Calculated properties

| crystal | space group | system | theory | remark | result |
|---|---|---|---|---|---|
| tin monoxide | Cmce, #64 | - | r2SCAN+rVV10 | - | mean electron mass 0.30 m_e |
| C1 Hf5 N4 | R-3m, #166 | - | SevenNet-l3i5 (machine-learned potential) | without LO-TO splitting | top optical phonon 582 cm-1 |
| Al1 Au1 Cl4 | C2/m, #12 | at 1 GPa | GLLB-SC | - | mean electron mass 0.58 m_e |
| Al1 In1 S3 | R-3, #148 | - | mBJ | - | hole mass (harmonic mean over directions) 0.845 m_e |